Calculated properties

Compound  Symmetry  Method  Remark  Result
titanium monosilicide (TiSi)  Pnma, #62  RPBE + defect scattering theory  not checked against measurements; this defect holds the excess only above a site fraction of about 2e-07 at 400 °C; only the initial slope, as a whole at.% may add far less  off-stoichiometry residual resistivity coefficient per at.% Si excess, for Si atoms occupying Ti sites at low defect concentration 79.8 μΩ-cm
hafnium monosilicide (HfSi)  Pnma, #62  PBEsol + defect scattering theory  not checked against measurements; this defect holds the excess only below a site fraction of about 1e-12 at 400 °C; only the initial slope, as a whole at.% may add far less; spin-orbit coupling would change it  residual resistivity per at.% excess Si in the dilute limit, with Hf vacancies as the compensating defect 170 μΩ-cm
tungsten silicide (WSi2)  I4/mmm, #139  RPBE + defect scattering theory  not checked against measurements; only the initial slope, as a whole at.% may add far less  residual resistivity per at.% excess Si in the dilute limit, with W vacancies as the compensating defect 103 μΩ-cm
niobium disilicide (NbSi2)  P6222, #180  PBEsol + defect scattering theory  not checked against measurements; this defect holds the excess only below a site fraction of about 4e-08 at 400 °C  residual resistivity per at.% excess Si in the dilute limit, with Nb vacancies as the compensating defect 111 μΩ-cm